## first transition state (TS1) along the pathway by which H3PO4 breaks the Sc–N bond of Sc(OH)2(H2O)-NHSc(OH)2(H2O) (a cluster representing ScN) in water, 3 further explicit waters, etchant at 1 mol/L, a path on which the metal first binds the new group; at this point: Sc-O forms
ωB97M-V/SMD//B3LYP-D4 results
WBI(Sc–O, forming): 0.10